DFT results

hybrid DFT (HSE06) run on Sn3Ge3Si [Cm] (remark: doubtful: the k-points may have missed a band edge, or a crossing of bands) finished: theoretical highest occupied to lowest unoccupied eigenvalue gap = 0.094 eV
rVV10 run on ZrTeS4 [C2/m], sheet, 1 layer finished: EA = 4.98 eV
PET-OMAD-S (machine-learned potential) run on Zn6S5Se [P31m], (10-10) surface, 5.7 Å film finished: surface energy σ = 0.48 J m-2
N12 run on BaSrTi2O6 [R3m] (remark: doubtful) finished: hole conductivity effective mass (directional harmonic mean) = 1.445 m0
DFT (r2SCAN) run on TaW4N5 [P-6m2], selenium-for-nitrogen substitution (site 1 of 3), 1 in 20 finished: lattice parameter a = 2.866 Å, unit-cell edge length c = 15.56 Å, average distance from the dopant site to its 6 nearest neighbors = 2.619 Å, relative change in volume per atom = 7.446 %
r²SCAN+rVV10 run on BaCoF6 [R-3m], (11-20) surface, 7.3 Å film finished: EA = 7.81 eV
r²SCAN+SOC run on TiS2I2 [C2/m], two-dimensional crystal, 1 layer finished: EA = 5.02 eV
rVV10 run on ordered SnSe1.5Te0.5 [Pm] (remark: doubtful: it relaxed to a cell whose proportions differ from the given one's by over 8%) finished: V/N = 28.4 Å³ per atom
MACE-MPA-0 (machine-learned potential) run on Ta3WC3 [R3m] finished: bulk modulus = 297 GPa
r²SCAN+D3(BJ) run on MoReS3Se [P2/m], sheet, 1 layer finished: E_f = -0.60 eV atom⁻¹
DFT (r2SCAN) run on Ga4AlBN4BiSb [Cm] finished: mass density = 6.532 g/cc, ⟨dNN⟩ = 1.939 Å, lattice parameter a = 6.264 Å, unit-cell parameter b = 10.08 Å, unit-cell edge length c = 6.239 Å, conventional unit-cell parameter β = 114.8 degrees
PBEsol+D3(BJ) run on Al7P6As [Imm2], neutral aluminum-site vacancy (site 2 of 4), 28-atom cell, from the pure elements (remark: doubtful: it includes the strain energy of another functional's geometry) finished: formation enthalpy = 5.22 eV
DFT (r2SCAN) run on TiTaNi2Si2 [Amm2], neutral silicon-site vacancy (14-fold site), 24-atom cell finished: mean radial displacement of the defect's first coordination shell (positive outward) = 0.006 Å, largest host-atom relaxation distance = 0.231 Å
DFT (PBEsol) run on ordered Mg0.5Hg0.5Se [P21/m], silver-for-mercury substitution, 1 in 8 finished: theoretical highest occupied to lowest unoccupied eigenvalue gap = 0.000 eV, theoretical max. energy gap near EF = 0.273 eV
DFT-LDA run on CdSb2 [P-3m1], (0001) surface, 21.9 Å film (remark: doubtful: it includes the strain energy of another functional's geometry) finished: surface energy σ = 0.89 J m-2
DFT (r2SCAN) run on Ti4V3C2N5 [P-1] finished: DOS within ~0.4 eV of EF = 0.467 states/eV per atom